α-cristobalite SiO2(101) with 4.9 single silanols per nm², etch step (*CH2)SiF(CH3)2 + HF(g) + NH3(g) → *CH3 + NH3(g) + SiF2(CH3)2(g) (HF breaking the last Si-C back bond, with NH3 as the proton's relay), 1.63 nm² cell by HSE06-D3(BJ)//r2SCAN+rVV10 with a ωB97M-V cluster correction (remark: not checked against measurements; a proton is already shared or passed in the adsorbed state) => total binding energy of the two coadsorbed reactants relative to the free molecules and surface (negative if bound) -1.42 eV
MoN (Pnma, orthorhombic), Ge_N center by DFT (r2SCAN) (remark: not checked against measurements; the perfect host can distort, which makes this less sure) => Ge impurity formation energy, referenced to bulk Ge and N2 5.29 eV